DFT results

| Formula | Symmetry | Functional | Remark | ΔHf [eV atom⁻¹] |
|---|---|---|---|---|
| ordered Sn₀.₅Ge₀.₅S | No. 123 | PBEsol | - | -0.33 |
| CdPbSe₂ | No. 123 | PET-OMat-S (machine-learned potential) | - | -0.47 |
| Al₃NiCuIrY₃ | No. 190 | SevenNet-0 (machine-learned potential) | - | -0.68 |
| PtSrBa | No. 129 | HSE06 | doubtful: it includes the strain energy of another functional's geometry | -0.58 |
| BiInS₂ | No. 12 | SevenNet-0 (machine-learned potential) | - | -0.42 |
| ordered TiW₀.₅Mo₀.₅C₂ | No. 12 | PBEsol | - | -0.53 |
| Nb3Co2Al3 | P-62m | r2SCAN | - | -0.28 |
| ZrNi4S4 | I-42m | SevenNet-l3i5 (machine-learned potential) | - | -0.57 |
| NiPd₆Co₂ | No. 69 | PET-OMat-S (machine-learned potential) | - | -0.01 |
| HfAu₂Cs₂Se₄ | No. 21 | PBEsol | - | -0.93 |
| PtBaRb₂O₄ | No. 119 | MACE-MPA-0 (machine-learned potential) | - | -1.53 |
| Ti3Ru4Pt2Al3 | P-3m1 | PBEsol | - | -0.89 |
| Cs₃SbBr₆ | No. 225 | LDA | doubtful: it includes the strain energy of another functional's geometry | -1.53 |
| AlGa₃NAs₃ | No. 156 | PBEsol | - | -0.16 |
| ZrBaP₂ | No. 166 | HSE06 | doubtful: it includes the strain energy of another functional's geometry | -1.31 |
| Sr2Pt3LiBi4 | P-4m2 | LDA | doubtful: it includes the strain energy of another functional's geometry | -0.61 |